We ran r2SCAN with spin–orbit coupling on ZrCs3F7 (Cm) and found that its valence spin splitting is 1 meV and its conduction spin splitting is 0.00 meV. We ran r2SCAN on AlFeLa3S7 (P6_3) and found that its electrons per atom (filled shells, La 5d) is 1.7, its electrons per atom (filled shells, La 4f) is 0.2, its band centre from the valence band top (filled shells, La 4f) is -2.36 eV, its electrons per atom (filled shells, Fe 3d) is 6.4, its band centre from the valence band top (filled shells, Fe 3d) is -3.24 eV and its electrons per atom (filled shells, Al 3p) is 1.6. When ZnCaAs2 (P4/nmm) is calculated with r2SCAN, the states at the Fermi level is 0.17 per eV per atom. We ran r2SCAN on Al12ZnMg16 (I-43m) and found that its electrons per atom (filled shells, Zn 3d) is 10, its band centre from the Fermi level (filled shells, Zn 3d) is -7.53 eV, its electrons per atom (filled shells, Al 3p) is 3.0 and its band centre from the Fermi level (filled shells, Al 3p) is -3.24 eV. When Al2Na7Sb5 (P2_1/m) is calculated with r2SCAN+rVV10, the gap slope with pressure is -25.7 meV/GPa, the calculated gap slope with log volume is 0.76 eV, the calculated least direct gap slope with log volume is 0.53 eV and the hydrostatic bulk modulus is 29.7 GPa. We ran r2SCAN on MnZrC (P-62m) and found that its electrons per atom (filled shells, Zr 4d) is 3.1, its band centre from the Fermi level (filled shells, Zr 4d) is -2.85 eV, its electrons per atom (filled shells, Mn 3d) is 5.7, its band centre from the Fermi level (filled shells, Mn 3d) is -2.52 eV, its electrons per atom (filled shells, C 2p) is 3.5 and its band centre from the Fermi level (filled shells, C 2p) is -3.72 eV. When Mn2LaCaO6 (Pmn2_1) is calculated with HSE06, the sizes of the largest moments within atomic spheres (Mn) is 3.13 μB. In experiments on La0.5Ca0.5MnO3 (alloy, Pnma), the ordered moment is 2.02 μB (100 K, devitrified CE-type antiferromagnetic phase, same for Mn3+ and Mn4+, cooled in 7 T, warmed in 3 T, neutron diffraction). We ran r2SCAN+U+rVV10 on NiAg2Rb3Cl9 (P-3m1) and found that its net magnetic moment is 0.00 μB per atom.